Task: estimate the PBE result for the (100) surface of TaW in Cmmm (8.1 Å film).
Answer: WF 3.97 eV

Task: estimate the PBE result for a (100) slab of Ru2GeSi in P21, no. 4 (9.5 Å slab).
Answer: WF 4.46 eV

Q: What does PBE give for the (010) surface of TiMo in Cmmm (11.7 Å film)?
A: The WF is 4.57 eV.

Q: What does PBEsol give for a (100) slab of PtPdSi2 in Pmn21, no. 31 (7.1 Å slab)?
A: The WF is 4.84 eV.

Task: estimate the r²SCAN result for the (101) surface of RuNiSi4 in P4/mmm (6.4 Å film).
Answer: WF 5.13 eV

Task: estimate the PBEsol result for a (100) slab of ZrPtGe2 in Pmn21, no. 31 (8.1 Å slab).
Answer: WF 4.20 eV

Q: What does LDA give for a (11-20)-cut slab of CaMg (~7 Å thick ({110} of the parent cubic lattice))?
A: The WF is 2.80 eV.

Q: What does PBEsol give for a (110) slab of Mo2Pt3Pd in Pmm2, no. 25 (6.7 Å slab)?
A: The WF is 5.20 eV.